Simulation summary

amorphous Si55K23Mg22 oxide was studied in r2SCAN+rVV10 (remark: a learned potential made the glass), where its density equals 2.440 g/cm³, its Young's modulus of elasticity equals 57.365 GPa, its average number of nearest neighbors per cation equals 4.823, its mean bond length equals 2.131 Å and its formation energy per atom (E<sub>form</sub>) equals -2.886 eV atom⁻¹.
Within a learned potential, glassy Se<sub>0.47</sub>As<sub>0.31</sub>Si<sub>0.14</sub>Ge<sub>0.08</sub> is found to have a density of 3.834 g/cm³, a number of atoms per unit volume of 32.945 atoms/nm³ and a mean coordination number (MCN) of 2.757.
glassy Se<sub>0.37</sub>Ge<sub>0.26</sub>Te<sub>0.19</sub>Si<sub>0.18</sub> was studied in r2SCAN+rVV10 (remark: a learned potential made the glass), where its density equals 4.27 g/cm³.
melt-quenched amorphous Zr<sub>0.78</sub>Si<sub>0.22</sub> was studied in r2SCAN meta-GGA (remark: a learned potential made the glass), where its density equals 6.09 g/cm³.
amorphous Ge25As14Te33Se28 was studied in r2SCAN+rVV10 (remark: a learned potential made the glass), where its density equals 4.82 g/cm³.
glassy InSnZnO<sub>x</sub> (In:Sn:Zn = 38:35:27) was studied in r2SCAN+rVV10 (remark: a learned potential made the glass), where its density equals 6.527 g/cm³, its Young's modulus of elasticity equals 111.277 GPa, its average number of nearest neighbors per cation equals 5.357, its mean bond length equals 2.085 Å and its formation energy per atom (E<sub>form</sub>) equals -1.724 eV atom⁻¹.
Within r2SCAN+rVV10, glassy Te<sub>0.62</sub>Sb<sub>0.3</sub>P<sub>0.08</sub> (remark: a learned potential made the glass) is found to have a density of 5.71 g/cm³.
glassy Hf<sub>0.73</sub>Si<sub>0.27</sub>O<sub>x</sub> was studied in r2SCAN+rVV10 (remark: a learned potential made the glass), where its density equals 7.47 g/cm³.
glassy Ti<sub>0.52</sub>Ga<sub>0.48</sub>O<sub>1.76</sub> was studied in r2SCAN+rVV10 (remark: a learned potential made the glass), where its density equals 4.46 g/cm³.
Within r2SCAN+rVV10, glassy O-Ga (40 at.% Ga, balance O) (remark: a learned potential made the glass) is found to have a density of 5.30 g/cm³.
Within r2SCAN+rVV10, amorphous Ta90Si10 oxide (remark: a learned potential made the glass) is found to have a density of 6.895 g/cm³, a Young's modulus of elasticity of 90.009 GPa, an average number of nearest neighbors per cation of 5.408, a mean bond length of 1.924 Å and a formation energy per atom (E<sub>form</sub>) of -3.010 eV atom⁻¹.
melt-quenched amorphous Fe<sub>0.41</sub>Ni<sub>0.3</sub>B<sub>0.22</sub>Zr<sub>0.07</sub> was studied in r2SCAN meta-GGA (remark: a learned potential made the glass), where its density equals 7.59 g/cm³.
Within r2SCAN+rVV10, glassy In<sub>0.77</sub>Ge<sub>0.15</sub>Al<sub>0.08</sub>O<sub>x</sub> (remark: a learned potential made the glass) is found to have a density of 6.317 g/cm³, a Young's modulus of elasticity of 104.765 GPa, an average number of nearest neighbors per cation of 5.396, a mean bond length of 2.092 Å and a formation energy per atom (E<sub>form</sub>) of -1.904 eV atom⁻¹.
Within r2SCAN+rVV10, glassy silicon aluminum boron oxynitride (Si<sub>0.76</sub>Al<sub>0.13</sub>B<sub>0.11</sub>O<sub>0.863</sub>N<sub>0.678</sub>) (remark: a learned potential made the glass) is found to have a density of 2.606 g/cm³, a Young's modulus of elasticity of 136.133 GPa, an average number of nearest neighbors per cation of 3.890, a mean bond length of 1.680 Å and a formation energy per atom (E<sub>form</sub>) of -2.012 eV atom⁻¹.
Within r2SCAN+rVV10, glassy S<sub>0.81</sub>Te<sub>0.14</sub>Ge<sub>0.05</sub> (remark: a learned potential made the glass) is found to have a density of 2.80 g/cm³.
amorphous Al57Si33Y10 oxide was studied in r2SCAN+rVV10 (remark: a learned potential made the glass), where its density equals 3.07 g/cm³.
Within r2SCAN+rVV10, glassy Ti<sub>0.69</sub>Ge<sub>0.21</sub>Hf<sub>0.1</sub>O<sub>x</sub> (remark: a learned potential made the glass) is found to have a density of 4.564 g/cm³, a Young's modulus of elasticity of 110.967 GPa, an average number of nearest neighbors per cation of 5.410, a mean bond length of 1.930 Å and a formation energy per atom (E<sub>form</sub>) of -2.993 eV atom⁻¹.
Within r2SCAN+rVV10, glassy Sn<sub>0.58</sub>Zr<sub>0.26</sub>In<sub>0.16</sub>O<sub>1.92</sub> (remark: a learned potential made the glass) is found to have a density of 6.277 g/cm³, a Young's modulus of elasticity of 135.439 GPa, an average number of nearest neighbors per cation of 6.062, a mean bond length of 2.104 Å and a formation energy per atom (E<sub>form</sub>) of -2.245 eV atom⁻¹.
Within r2SCAN+rVV10, amorphous Ta50La30Nb11Ti9 oxide (remark: a learned potential made the glass) is found to have a density of 6.74 g/cm³.
Within r2SCAN+rVV10, glassy Zr<sub>0.79</sub>Nb<sub>0.21</sub>O<sub>x</sub> (remark: a learned potential made the glass) is found to have a density of 5.358 g/cm³, a Young's modulus of elasticity of 121.016 GPa, an average number of nearest neighbors per cation of 6.438, a mean bond length of 2.108 Å and a formation energy per atom (E<sub>form</sub>) of -3.473 eV atom⁻¹.
Within a learned potential, glassy Si<sub>0.53</sub>Al<sub>0.47</sub>O<sub>1.77</sub> is found to have a density of 2.468 g/cm³, a number of atoms per unit volume of 73.645 atoms/nm³ and a coordination number averaged over all cations of 4.135.
amorphous Fe64Si20B16 was studied in r2SCAN meta-GGA (remark: a learned potential made the glass), where its density equals 6.64 g/cm³.
amorphous Zr51Ta34Al15 oxide was studied in r2SCAN+rVV10 (remark: a learned potential made the glass), where its density equals 6.09 g/cm³.
glassy Zn<sub>0.64</sub>Al<sub>0.31</sub>In<sub>0.05</sub>O<sub>1.18</sub> was studied in r2SCAN+rVV10 (remark: a learned potential made the glass), where its density equals 4.69 g/cm³.